Computed values

| Formula | Symmetry | Method | Result | expt. |
|---|---|---|---|---|
| InZnCu4 | #216 | r2SCAN meta-GGA | energy of formation 0.00 eV/atom | - |
| CaCuO2 | P4/mmm | r²SCAN+U | largest spin moment within a sphere 0.55 μB | ordered moment = 0.51 μB (for Cu) |
| In2CuPSe2 | #119 | r²SCAN+rVV10 | electron mass (in the ab plane) 0.044 m_e; electron mass (along c) 0.043 m_e | - |
| AlZnLa | #46 | r2SCAN meta-GGA | width of hyperbolic range 0.00 eV; mean interband ε2 from 800 to 2500 nm 42 | - |
| FeSc2VO6 | P1 | r²SCAN+U | elastic constant (C24) 1.8 GPa; elastic constant (C25) 4.0 GPa; elastic constant (C26) -5.8 GPa; elastic constant (C34) -6.7 GPa; elastic constant (C35) 8.7 GPa; elastic constant (C36) -5.0 GPa | - |
| PtBa2Se | #166 | r²SCAN+rVV10 | volume 34.0 Å³/atom | - |
| Ga2RuMgSc4 | #166 | r2SCAN meta-GGA | states at the Fermi level per eV per atom of its element (Sc 3d) 0.62; states at the Fermi level per eV per atom of its element (Ru 4d) 0.31; states at the Fermi level per eV per atom of its element (Ga 4s) 0.017; states at the Fermi level per eV per atom of its element (Ga 4p) 0.17 | - |
| CoCr2Se3S | Cm | r2SCAN meta-GGA | bulk modulus 68 GPa | - |
| ScNi4Cu8 | I4/mmm | r2SCAN meta-GGA | mean Bader charge (Sc) 1.71 e; mean Bader charge (Ni) -0.25 e; mean Bader charge (Cu) -0.09 e | - |
| AuNi4La | #187 | r2SCAN meta-GGA | volume 15.6 Å³/atom | - |
| Li4P4O8N4H4·4H2O | #2 | r2SCAN meta-GGA | shear modulus 21.2 GPa; Young's modulus 53.2 GPa; Poisson ratio 0.25; density 1.99 g/cm³; hydrostatic bulk modulus 34.8 GPa; universal anisotropy index 0.67 | - |
| Au4Sr3Sb2 | #12 | r²SCAN+rVV10 | resistivity times mean free path along worst axis 618 ×10⁻¹⁶ Ω m² | - |
| Ga2Ag10Ba | #69 | r2SCAN meta-GGA | resistivity times mean free path along worst axis 22.5 ×10⁻¹⁶ Ω m² | - |
| Na4TiS4 | P-421c | r²SCAN shifted to the HSE06 gap | refractive index at 589 nm (across c) 2.19; refractive index at 589 nm (along c) 2.13 | - |
| In8Y | #139 | r2SCAN meta-GGA | width of hyperbolic range 0.00 eV; mean interband ε2 from 800 to 2500 nm 103 | - |
| Ga7Ba8 | #198 | r2SCAN meta-GGA | shear modulus 12.9 GPa; Young's modulus 32.6 GPa; Poisson ratio 0.27; density 4.78 g/cm³; hydrostatic bulk modulus 23.4 GPa; universal anisotropy index 0.00 | - |